formula, space group, functional, energy of mixing from NaCl and NaBr in the Fm-3m structure [meV/atom]
ordered NaBr0.75Cl0.25, #221, DFT (PBEsol), 8.267